HSE run on MgTiN₂ in No. 166 finished: computed direct gap Eg^dir = 2.56 eV
HSE run on MgTaNbO4 in Pmma finished: computed direct gap Eg^dir = 2.20 eV, crystal density = 7.77 g/cm³, signed distance to the hull of all other phases (positive above) = 35 meV per atom
HSE run on InSbTe in No. 62 finished: computed direct gap Eg^dir = 0.77 eV
HSE06+D3 run on BaMgCdAs₂ in No. 67 finished: computed direct gap Eg^dir = 0.93 eV, computed band gap including spin-orbit coupling = 0.57 eV, crystal density = 5.75 g/cm³, signed distance to the hull of all other phases (positive above) = 33 meV per atom
HSE run on barium oxide in No. 194 finished: computed direct gap Eg^dir = 3.48 eV, computed band gap including spin-orbit coupling = 3.45 eV [lab value: BaO (Fm-3m): band gap = 3.9 eV; BaO (NaCl type, Fm-3m): smallest direct gap = 3.98 eV (single crystal, 2 K, direct gap at X point)]
HSE run on alumotantite (aluminum tantalate) finished: computed direct gap Eg^dir = 5.03 eV
HSE run on Ti₂O₃F₂ in No. 15 finished: computed direct gap Eg^dir = 4.42 eV
HSE run on half-Heusler TiPtSn finished: computed direct gap Eg^dir = 2.18 eV
HSE run on TiV₆O₁₇ in No. 12 finished: computed direct gap Eg^dir = 3.93 eV
HSE run on mercuric iodide in No. 194 finished: computed direct gap Eg^dir = 1.60 eV [lab value: HgI2 (tetragonal (red), P42/nmc): band gap = 2.1 eV (single crystal)]
HSE run on Bi₈TiF₆ in No. 129 finished: computed direct gap Eg^dir = 1.37 eV
HSE run on CsRb5BaSi8O20 in Pm finished: computed direct gap Eg^dir = 6.07 eV, computed band gap including spin-orbit coupling = 5.94 eV
HSE run on Al₅Sb₃Te₃ in No. 25 finished: computed direct gap Eg^dir = 1.57 eV
HSE run on Rb₅AlO₄ in No. 62 finished: computed direct gap Eg^dir = 2.83 eV
HSE run on CaHfNi2Sb2 in I-42d finished: computed direct gap Eg^dir = 0.51 eV
HSE run on (B3P4H16)(BF4) in P1 finished: computed direct gap Eg^dir = 7.04 eV
HSE run on SrBeI₄ in No. 88 finished: computed direct gap Eg^dir = 4.31 eV, computed band gap including spin-orbit coupling = 3.85 eV
HSE run on Ga₇GeAs₃S₄ in No. 6 finished: computed direct gap Eg^dir = 1.46 eV
HSE run on BaAu₂GeS₄ in No. 23 finished: computed direct gap Eg^dir = 1.91 eV
HSE run on Li3ScTiV3Co5Ge5 in Cm finished: computed direct gap Eg^dir = 1.44 eV
HSE run on ordered Hf₀.₅Zr₀.₅S₃ in No. 6 finished: computed direct gap Eg^dir = 2.02 eV
HSE run on Ge₂Po₃O₁₀ in No. 2 finished: computed direct gap Eg^dir = 3.74 eV, computed band gap including spin-orbit coupling = 2.81 eV, crystal density = 7.75 g/cm³, signed distance to the hull of all other phases (positive above) = 62 meV per atom
HSE06+D3 run on ordered In₀.₅Al₀.₅S in No. 160 finished: computed direct gap Eg^dir = 2.64 eV, computed band gap including spin-orbit coupling = 1.91 eV, crystal density = 3.74 g/cm³, signed distance to the hull of all other phases (positive above) = 190 meV per atom
HSE run on LiMgScWN₄ in No. 7 finished: computed direct gap Eg^dir = 3.62 eV, computed band gap including spin-orbit coupling = 3.22 eV
r2SCAN+rVV10 run on chalcopyrite-type zinc silicon phosphide finished: computed direct gap Eg^dir = 1.49 eV [lab value: smallest direct gap = 2.96 eV (300 K, electroreflectance)]
HSE run on Te₈S in No. 5 finished: computed direct gap Eg^dir = 1.07 eV
HSE run on BiGeTe₄ in No. 164 finished: computed direct gap Eg^dir = 0.93 eV
HSE run on LaY₃Rh₃PtSbTe₃ in No. 160 finished: computed direct gap Eg^dir = 0.82 eV
r2SCANh run on BaCu2O4 in I41/a finished: computed direct gap Eg^dir = 1.95 eV, crystal density = 5.93 g/cm³, signed distance to the hull of all other phases (positive above) = 59 meV per atom
HSE06+D3 run on CdZnS2 in I-42d finished: computed direct gap Eg^dir = 2.70 eV, crystal density = 4.63 g/cm³, signed distance to the hull of all other phases (positive above) = 6 meV per atom
HSE run on BeGa₂GeN₄ in No. 82 finished: computed direct gap Eg^dir = 3.95 eV
r2SCANh run on NdPaO₄ in No. 166 (remark: 4f levels left out) finished: computed direct gap Eg^dir = 4.76 eV, computed band gap including spin-orbit coupling = 4.40 eV